DFT results

With PBE, we obtain for Ge_{B} in calcite-type GaBO3 (substitution level 1/8) a total spin moment per cell of 1 Bohr magnetons and a largest on-site spin moment of 0.340 Bohr magnetons.

With HSE06, we obtain for N_{C} (site 2 of 2) in 4H-SiC (substitution level 1/16) (remark: doubtful) a total spin moment per cell of 0.500 Bohr magnetons and a largest on-site spin moment of 0.007 Bohr magnetons.